First-principles data

[MVS] BaCuGe3 (barium copper germanide) (space group I4mm, #107), at the lattice parameters of BaAuGe3: electronic DOS in a window of about ±0.2 eV centered on the Fermi energy = 0.215 states/eV per atom